r2SCAN+rVV10 with HSE06 band edges predicts that the C interstitial in 2H-Se2W (space group P6_3/mmc, no. 194) (growth conditions giving the lowest defect formation energy) has a formation energy E_f of the defect with charge +2 for a Fermi level at the top of the valence band of 4.15 eV, a formation energy E_f of the defect with charge +1 for a Fermi level at the top of the valence band of 3.56 eV, a formation energy E_f of the defect with charge 0 for a Fermi level at the top of the valence band of 3.52 eV, a formation energy E_f of the defect with charge -1 for a Fermi level at the top of the valence band of 4.25 eV and a formation energy E_f of the defect with charge -2 for a Fermi level at the top of the valence band of 5.35 eV.